Compound  Symmetry  Theory  Calculated energy gap [eV]
AuIn₁₆Ge₁₆Te₄₇  Cm, #8  r²SCAN+rVV10  0.13
NbRhSi  Pnma  r²SCAN+rVV10  0.00